Calculated properties

Calculations on ZnSiAs2 (zinc silicon arsenide) (P-42c, tetragonal) with an optimally tuned hybrid (PBE-based) yield a tuned share of exact exchange at short range of 27.4 % and a spread of the Wannier function that it's tuned on of 3.20 Å².

With an optimally tuned hybrid (PBE-based), we obtain for Be1 Hg3 S4 (I-42m, tetragonal) a tuned share of exact exchange at short range of 24.7 % and a spread of the Wannier function that it's tuned on of 2.39 Å².

Calculations on anorpiment (arsenic trisulfide) with an optimally tuned hybrid (PBE-based) yield a tuned share of exact exchange at short range of 25.0 % and a spread of the Wannier function that it's tuned on of 2.19 Å².

Calculations on Cu1 Li1 Te1 (F-43m, cubic) with an optimally tuned hybrid (PBE-based) yield a tuned share of exact exchange at short range of 26.2 % and a spread of the Wannier function that it's tuned on of 3.28 Å².